Computed values

Formula	Case	Theory	Remark	Core-level Al 2p3/2 binding energy (from the vacuum level of the adsorbate-free surface, calibrated to one measured line) [eV]
bare α-Al2O3(0001)	surface Al atom (bonded to H and 3 O; 0.6 Å above the adsorbate-free surface's top heavy atom; one of 2 alike) beside reacted SiH2 (split into Si (on O) and 2 × H (on Al)), coverage 0.73 per nm²	HSE06 ΔSCF on r²SCAN+rVV10 geometries	its lab check passed, but had no case like this; its calibration, in a metal, may not carry over; other products may be lower	77.71